Calculated properties

Compound & Symmetry & experiment & Method & Auxiliary-field QMC cohesive energy E_coh [eV atom⁻¹] & Correlation share of E_coh [%] \\
\hline
chalcopyrite InCuS2 & - & - & AFQMC on cohesion (with the RPA's size correction) & 3.74 & 46 \\
InNaS2 & R-3m & - & AFQMC on cohesion (with the RPA's size correction) & 3.56 & 39.6 \\
marshite (CuI) & - & cohesive energy 2.66 eV per atom (heats of formation) & AFQMC on cohesion (with the RPA's size correction) & 2.866 & 50 \\
Rb2HgSnTe4 & I-42m & - & AFQMC on cohesion (with the RPA's size correction) & 2.56 & 49 \\
ordered Mg0.5Hg0.5O & R-3m & - & AFQMC on cohesion (with the RPA's size correction) & 3.609 & 50 \\
double perovskite MoMgBa2O6 & - & - & AFQMC on cohesion (with the RPA's size correction) & 5.72 & 45.5 \\
LiK2Sb & Cmcm & - & AFQMC on cohesion (with the RPA's size correction) & 2.14 & 47 \\
TlAsO2 & Cc & - & AFQMC on cohesion (with the RPA's size correction) & 3.86 & 56 \\